{"formula": "Ni4Pt5Fe4 (101) surface", "sg": "No. 87", "case": "10.3 Å film", "xc": "PET-OMat-S (machine-learned potential)", "E_surf [J/m2]": 2.4}
{"formula": "BiAgCsCl6 (100) surface", "sg": "No. 5", "case": "3.6 Å film", "xc": "HSE06", "remark": "doubtful: it includes the strain energy of another functional's geometry", "E_surf [J/m2]": 0.1}
{"formula": "ZnZr3O (110) surface", "sg": "No. 63", "case": "6.5 Å film", "xc": "PBEsol", "E_surf [J/m2]": 2.0}
{"formula": "Ba2Pt6GeAs", "sg": "R-3m", "case": "(11-20) surface, 10.0 Å film", "xc": "HSEsol", "remark": "doubtful: it includes the strain energy of another functional's geometry", "E_surf [J/m2]": 1.0}
{"formula": "AlNiHf4 (101) surface", "sg": "No. 124", "case": "6.1 Å film", "xc": "PET-OMat-S (machine-learned potential)", "E_surf [J/m2]": 1.7}
{"formula": "Pd2PtLa2 (100) surface", "sg": "No. 71", "case": "12.4 Å film", "xc": "vdW-DF3-opt2", "remark": "doubtful: it includes the strain energy of another functional's geometry", "E_surf [J/m2]": 1.3}
{"formula": "MgZr2Ti", "sg": "P4/mmm", "case": "(110) surface, 6.4 Å film", "xc": "HSE06", "remark": "doubtful: it includes the strain energy of another functional's geometry", "E_surf [J/m2]": 1.6}
{"formula": "Pd2ZrO6 (11-20) surface", "sg": "No. 162", "case": "7.6 Å film", "xc": "r2SCAN", "E_surf [J/m2]": 1.8}
{"formula": "FeNbGe (010) surface", "sg": "No. 62", "case": "3.8 Å film", "xc": "PBEsol", "E_surf [J/m2]": 2.2}
{"formula": "CuGd3O6 (110) surface", "sg": "No. 2", "case": "11.8 Å film", "xc": "r2SCAN", "remark": "doubtful: the cells may differ in a second way, such as a distortion that only some of them made, so their differences needn't come from the stated change", "E_surf [J/m2]": 1.1}
{"formula": "D023 Ag3Mg (100) surface", "sg": "No. 139", "case": "8.1 Å film", "xc": "HSE06", "remark": "doubtful: it includes the strain energy of another functional's geometry", "E_surf [J/m2]": 0.9}
{"formula": "MgK2GeS4 (100) surface", "sg": "No. 5", "case": "7.1 Å film", "xc": "WC", "remark": "doubtful: it includes the strain energy of another functional's geometry", "E_surf [J/m2]": 0.1}
{"formula": "YLaAsSb (11-20) surface", "sg": "No. 160", "case": "8.6 Å film", "xc": "r2SCAN", "E_surf [J/m2]": 1.1}
{"formula": "ordered In0.6Al0.4P (100) surface", "sg": "No. 12", "case": "16.2 Å film", "xc": "LDA", "E_surf [J/m2]": 1.0}
{"formula": "ordered Ga0.6Al0.4P (010) surface", "sg": "No. 44", "case": "9.6 Å film", "xc": "LDA", "remark": "doubtful: it includes the strain energy of another functional's geometry", "E_surf [J/m2]": 1.0}
{"formula": "PdNb2Si2 (100) surface", "sg": "No. 127", "case": "19.1 Å film", "xc": "r²SCAN+SOC", "remark": "doubtful: it includes the strain energy of another functional's geometry", "E_surf [J/m2]": 2.5}